Computed values

| crystal | method | remark | result |
|---|---|---|---|
| CuPd(110) on calcite-type CaCO3(10−14) | r2SCAN+rVV10 | this method failed a lab check: a work of adhesion's change between two substrates | work of separation 0.720 J/m²; work of adhesion (at most twice the metal's surface energy) 0.721 J/m²; contact angle 129 degrees |
| InN(10-10)/Ta3N5(110) interface | r2SCAN+rVV10 | - | work of separation 2.64 J/m²; shortest distance across 2.07 Å; interface dipole -0.432 eV |
| Ir(111)/BaMg2Sb2(0001) interface | r2SCAN+rVV10 | this method failed a lab check: work of separation | work of separation 2.38 J/m² |
| RbHoO2(10-14)/rhombohedral Al2O3(11-23) interface | r2SCAN+rVV10 | - | work of separation 1.87 J/m²; shortest distance across 1.75 Å; interface dipole -2.25 eV |
| R-3m LaCuO2(11-20) on I41/amd BaCu2O2(112) | r2SCAN+rVV10 | - | work of separation 1.24 J/m²; shortest distance across 1.88 Å; interface dipole -1.44 eV |
| NaErS2(0001)/PbClF(001) interface, fit 2 | r2SCAN+rVV10 | - | work of separation 0.240 J/m²; shortest distance across 2.69 Å; interface dipole -0.381 eV |
| Ag(111)/CeO2(111) interface | r2SCAN+rVV10 | this method failed a lab check: work of separation | work of separation 0.898 J/m² |
| In(110)/PrHg(100) interface | r2SCAN+rVV10 | - | work of separation 2.24 J/m²; shortest distance across 3.22 Å; contact potential 0.848 eV |
| Fm-3m Ir(111) on Pnma TiSi(001) | r2SCAN+rVV10 | - | work of separation 4.66 J/m²; shortest distance across 2.29 Å; contact potential 1.58 eV |
| KNdTe2(10-14)/GaAs(110) interface | r2SCAN+rVV10 | - | work of separation 0.341 J/m²; shortest distance across 2.64 Å; interface dipole -0.723 eV |
| P4/mmm FeNi(001) on Pnma TiSi(110) | r2SCAN+rVV10 | - | work of separation 4.24 J/m²; shortest distance across 2.23 Å; contact potential 0.438 eV |
| Ir3Si(001)/Bi2Te3(0001) interface | r2SCAN+rVV10 | this method failed a lab check: work of separation | work of separation 2.46 J/m² |
| Ag(100)/Nb5Se4(110) interface, fit 2 | r2SCAN+rVV10 | - | work of separation 1.23 J/m²; shortest distance across 2.80 Å; contact potential 0.675 eV |
| Y2C(0001)/Cu3Al(001) interface | r2SCAN+rVV10 | - | work of separation 2.79 J/m²; shortest distance across 2.67 Å; contact potential -0.923 eV |
| NdS(100)/SmSF(001) interface | r2SCAN+rVV10 | this method failed a lab check: work of separation | work of separation 0.966 J/m² |
| ThS2(011)/BaSnO3(110) interface, fit 2 | r2SCAN+rVV10 | - | work of separation 1.94 J/m²; shortest distance across 2.13 Å; interface dipole 0.565 eV |